DFT results

compound  space group  functional  result
Cu4CaP2  P4_2/mnm, tetragonal  r²SCAN  ħΩ_p 3.1 eV; ⟨v_F²⟩^(1/2) 0.56 ×10⁶ m/s; logarithmic average phonon frequency ω_log 20 meV; λ-weighted rms phonon frequency √⟨ω²⟩ 25 meV; EPC constant λ × second moment of the phonon energy ⟨ω²⟩ 81 meV²; phonon energy at which the cumulative electron-phonon coupling λ(ω) reaches half its total 19 meV
Rh2KAs2  I4/mmm, tetragonal  r²SCAN  ħΩ_p 3.4 eV; ⟨v_F²⟩^(1/2) 0.57 ×10⁶ m/s; logarithmic average phonon frequency ω_log 15 meV; λ-weighted rms phonon frequency √⟨ω²⟩ 18 meV; EPC constant λ × second moment of the phonon energy ⟨ω²⟩ 84 meV²; phonon energy at which the cumulative electron-phonon coupling λ(ω) reaches half its total 17 meV
TiHfN2  R-3m, rhombohedral  r²SCAN  ħΩ_p 7.1 eV; ⟨v_F²⟩^(1/2) 0.72 ×10⁶ m/s; total density of states at E_F (spin up + spin down) 0.39 per eV per atom; electron-phonon interaction constant λ_el-ph 0.79; transport electron-phonon coupling constant 1.08; phonon energy ħω where cumulative λ_tr(ω) reaches λ_tr/2 25 meV
Al2Pd2La  P4/nmm, tetragonal  r²SCAN  Drude plasma frequency in the a direction 4.9 eV; plasma frequency ω_p along c 2.7 eV
LaMg7Zn5  Imm2  r²SCAN  ħΩ_p 4.5 eV; ⟨v_F²⟩^(1/2) 0.75 ×10⁶ m/s; total density of states at E_F (spin up + spin down) 0.27 per eV per atom; electron-phonon interaction constant λ_el-ph 0.25; transport electron-phonon coupling constant 0.25; phonon energy ħω where cumulative λ_tr(ω) reaches λ_tr/2 13 meV
hexagonal Pd2Ge  P-62m, hexagonal  r²SCAN  ħΩ_p 4.9 eV; ⟨v_F²⟩^(1/2) 0.82 ×10⁶ m/s; logarithmic average phonon frequency ω_log 9.5 meV; λ-weighted rms phonon frequency √⟨ω²⟩ 13 meV; EPC constant λ × second moment of the phonon energy ⟨ω²⟩ 55 meV²; phonon energy at which the cumulative electron-phonon coupling λ(ω) reaches half its total 9.4 meV
Al8Si  I4/mmm, tetragonal  r²SCAN  ħΩ_p 10.8 eV; ⟨v_F²⟩^(1/2) 1.38 ×10⁶ m/s; logarithmic average phonon frequency ω_log 24 meV; λ-weighted rms phonon frequency √⟨ω²⟩ 28 meV; EPC constant λ × second moment of the phonon energy ⟨ω²⟩ 410 meV²; phonon energy at which the cumulative electron-phonon coupling λ(ω) reaches half its total 24 meV
PtTe  R-3m  PBEsol with spin–orbit coupling  Drude plasma frequency in the a direction 6.4 eV; plasma frequency ω_p along c 4.7 eV
PtSrAs  P6_3/mmc, hexagonal  PBEsol with spin–orbit coupling  ħΩ_p 4.6 eV; ⟨v_F²⟩^(1/2) 0.55 ×10⁶ m/s; total density of states at E_F (spin up + spin down) 0.63 per eV per atom; electron-phonon interaction constant λ_el-ph 0.73; transport electron-phonon coupling constant 0.86; phonon energy ħω where cumulative λ_tr(ω) reaches λ_tr/2 8.7 meV
GaFe4Ti  F-43m, cubic  GGA-PBEsol  Drude plasma energy ħω_p in the majority-spin channel 2.9 eV; N(E_F) for majority spin 0.31 per eV per atom; EPC constant λ (majority spin) 0.24; majority-spin transport electron-phonon coupling constant 0.26; minority-spin plasma energy 3.0 eV; minority-spin density of states at the Fermi level 0.31 per eV per atom
Nb3Te4  P6_3/m, hexagonal  r²SCAN  ħΩ_p 1.7 eV; ⟨v_F²⟩^(1/2) 0.22 ×10⁶ m/s; logarithmic average phonon frequency ω_log 12 meV; λ-weighted rms phonon frequency √⟨ω²⟩ 15 meV; EPC constant λ × second moment of the phonon energy ⟨ω²⟩ 180 meV²; phonon energy at which the cumulative electron-phonon coupling λ(ω) reaches half its total 10 meV
Au2Y  I4/mmm, tetragonal  r²SCAN  ħΩ_p 4.9 eV; ⟨v_F²⟩^(1/2) 0.75 ×10⁶ m/s; logarithmic average phonon frequency ω_log 9.6 meV; λ-weighted rms phonon frequency √⟨ω²⟩ 12 meV; EPC constant λ × second moment of the phonon energy ⟨ω²⟩ 34 meV²; phonon energy at which the cumulative electron-phonon coupling λ(ω) reaches half its total 8.5 meV
Nb2Te  P4/nmm, tetragonal  r²SCAN  ħΩ_p 2.3 eV; ⟨v_F²⟩^(1/2) 0.22 ×10⁶ m/s; logarithmic average phonon frequency ω_log 13 meV; λ-weighted rms phonon frequency √⟨ω²⟩ 16 meV; EPC constant λ × second moment of the phonon energy ⟨ω²⟩ 270 meV²; phonon energy at which the cumulative electron-phonon coupling λ(ω) reaches half its total 13 meV
GaAuZr  P-6m2, hexagonal  r²SCAN  Drude plasma frequency in the a direction 2.4 eV; plasma frequency ω_p along c 1.9 eV
TiCr2  Fd-3m  r²SCAN  ħΩ_p 4.2 eV; ⟨v_F²⟩^(1/2) 0.44 ×10⁶ m/s; total density of states at E_F (spin up + spin down) 0.46 per eV per atom; electron-phonon interaction constant λ_el-ph 0.24; transport electron-phonon coupling constant 0.24; phonon energy ħω where cumulative λ_tr(ω) reaches λ_tr/2 31 meV
titanium diarsenide  Pnnm, orthorhombic  r²SCAN  Drude plasma frequency in the a direction 1.2 eV; ω_p (E ∥ b) 2.1 eV; plasma frequency ω_p along c 1.6 eV
ThNiSi  I41md  PBEsol with spin–orbit coupling  ħΩ_p 2.9 eV; ⟨v_F²⟩^(1/2) 0.25 ×10⁶ m/s; total density of states at E_F (spin up + spin down) 0.95 per eV per atom; electron-phonon interaction constant λ_el-ph 0.64; transport electron-phonon coupling constant 0.65; phonon energy ħω where cumulative λ_tr(ω) reaches λ_tr/2 12 meV
CoScC2  P4/nmm, tetragonal  r²SCAN  Drude plasma frequency in the a direction 2.5 eV; plasma frequency ω_p along c 3.3 eV
Sc3Se2S2  C2/m, monoclinic  r²SCAN  ħΩ_p 3.1 eV; ⟨v_F²⟩^(1/2) 0.53 ×10⁶ m/s; total density of states at E_F (spin up + spin down) 0.28 per eV per atom; electron-phonon interaction constant λ_el-ph 0.24; transport electron-phonon coupling constant 0.30; phonon energy ħω where cumulative λ_tr(ω) reaches λ_tr/2 24 meV
HfGeSe  P4/nmm, tetragonal  r²SCAN  ħΩ_p 2.7 eV; ⟨v_F²⟩^(1/2) 0.72 ×10⁶ m/s; logarithmic average phonon frequency ω_log 19 meV; λ-weighted rms phonon frequency √⟨ω²⟩ 21 meV; EPC constant λ × second moment of the phonon energy ⟨ω²⟩ 49 meV²; phonon energy at which the cumulative electron-phonon coupling λ(ω) reaches half its total 20 meV
Hf4C3N  Pm-3m, cubic  PBEsol with spin–orbit coupling  ħΩ_p 5.0 eV; ⟨v_F²⟩^(1/2) 0.78 ×10⁶ m/s; total density of states at E_F (spin up + spin down) 0.18 per eV per atom; electron-phonon interaction constant λ_el-ph 0.33; transport electron-phonon coupling constant 0.39; phonon energy ħω where cumulative λ_tr(ω) reaches λ_tr/2 59 meV
Ti3AlN2 MAX phase  -  r²SCAN  Drude plasma frequency in the a direction 2.9 eV; plasma frequency ω_p along c 2.4 eV
Pd2YGe2  I4/mmm, tetragonal  r²SCAN  ħΩ_p 5.5 eV; ⟨v_F²⟩^(1/2) 0.68 ×10⁶ m/s; logarithmic average phonon frequency ω_log 11 meV; λ-weighted rms phonon frequency √⟨ω²⟩ 15 meV; EPC constant λ × second moment of the phonon energy ⟨ω²⟩ 110 meV²; phonon energy at which the cumulative electron-phonon coupling λ(ω) reaches half its total 11 meV
PdTeI  P4_2/mmc, tetragonal  PBEsol with spin–orbit coupling  ħΩ_p 3.8 eV; ⟨v_F²⟩^(1/2) 0.69 ×10⁶ m/s; total density of states at E_F (spin up + spin down) 0.34 per eV per atom; electron-phonon interaction constant λ_el-ph 0.47; transport electron-phonon coupling constant 0.55; phonon energy ħω where cumulative λ_tr(ω) reaches λ_tr/2 8.5 meV
Zr2InC MAX phase  P63/mmc  r²SCAN  ħΩ_p 3.8 eV; ⟨v_F²⟩^(1/2) 0.63 ×10⁶ m/s; logarithmic average phonon frequency ω_log 22 meV; λ-weighted rms phonon frequency √⟨ω²⟩ 32 meV; EPC constant λ × second moment of the phonon energy ⟨ω²⟩ 180 meV²; phonon energy at which the cumulative electron-phonon coupling λ(ω) reaches half its total 22 meV
InNiTh  P-62m, hexagonal  r²SCAN  Drude plasma frequency in the a direction 2.5 eV; plasma frequency ω_p along c 3.7 eV
Ca2Zn3Ga  Cm  r²SCAN  ħΩ_p 4.2 eV; ⟨v_F²⟩^(1/2) 0.62 ×10⁶ m/s; total density of states at E_F (spin up + spin down) 0.36 per eV per atom; electron-phonon interaction constant λ_el-ph 0.34; transport electron-phonon coupling constant 0.35; phonon energy ħω where cumulative λ_tr(ω) reaches λ_tr/2 14 meV
zirconium silicon telluride  P4/nmm, tetragonal  PBEsol with spin–orbit coupling  Drude plasma frequency in the a direction 2.1 eV; plasma frequency ω_p along c 1.0 eV
Al2Co2Si  P-3m1, trigonal  r²SCAN  ħΩ_p 5.0 eV; ⟨v_F²⟩^(1/2) 0.46 ×10⁶ m/s; total density of states at E_F (spin up + spin down) 0.58 per eV per atom; electron-phonon interaction constant λ_el-ph 0.24; transport electron-phonon coupling constant 0.28; phonon energy ħω where cumulative λ_tr(ω) reaches λ_tr/2 27 meV
Al8Cu4Tb  I4/mmm, tetragonal  r²SCAN  ħΩ_p 4.6 eV; ⟨v_F²⟩^(1/2) 0.70 ×10⁶ m/s; logarithmic average phonon frequency ω_log 21 meV; λ-weighted rms phonon frequency √⟨ω²⟩ 27 meV; EPC constant λ × second moment of the phonon energy ⟨ω²⟩ 180 meV²; phonon energy at which the cumulative electron-phonon coupling λ(ω) reaches half its total 22 meV
bcc iron  -  GGA-PBEsol  Drude plasma energy ħω_p in the majority-spin channel 5.8 eV; N(E_F) for majority spin 0.69 per eV per atom; EPC constant λ (majority spin) 0.31; majority-spin transport electron-phonon coupling constant 0.33; minority-spin plasma energy 4.0 eV; minority-spin density of states at the Fermi level 0.25 per eV per atom
Al7Ag2Ca3  R-3m, rhombohedral  r²SCAN  ħΩ_p 4.8 eV; ⟨v_F²⟩^(1/2) 0.69 ×10⁶ m/s; total density of states at E_F (spin up + spin down) 0.37 per eV per atom; electron-phonon interaction constant λ_el-ph 0.34; transport electron-phonon coupling constant 0.35; phonon energy ħω where cumulative λ_tr(ω) reaches λ_tr/2 24 meV